Computed values

At the r2SCAN level, Zn$_{2}$Pd$_{2}$NiSr$_{5}$ (space group Cmcm, orthorhombic) shows a shear modulus of 17 GPa and a Young's modulus of 43 GPa.

At the r2SCAN level, Al$_{2}$AuLi (space group Fm$\bar{3}$m, cubic) shows a shear modulus of 30 GPa and a Young's modulus of 82 GPa.

According to r2SCAN, Ga2Hf5N3 (space group R-3m) has a shear modulus of 122 GPa and a Young's modulus of 300 GPa.

According to r2SCAN, Al$_{4}$TiC$_{4}$ (space group P$\bar{3}$m1, trigonal) has a shear modulus of 125 GPa and a Young's modulus of 306 GPa.

According to r²SCAN+rVV10, TiAu$_{2}$K$_{2}$Te$_{4}$ (space group C222, orthorhombic) has a shear modulus of 11 GPa and a Young's modulus of 30 GPa.

According to r2SCAN, Sc$_{3}$Te$_{4}$ (space group I$\bar{4}$3m, cubic) has a shear modulus of 30 GPa and a Young's modulus of 75 GPa.

At the r2SCAN level, Hf7B10N2 (space group P-6m2) shows a shear modulus of 235 GPa and a Young's modulus of 542 GPa.

At the r2SCAN level, CaScHf3N5 (space group R3m) shows a shear modulus of 166 GPa and a Young's modulus of 399 GPa.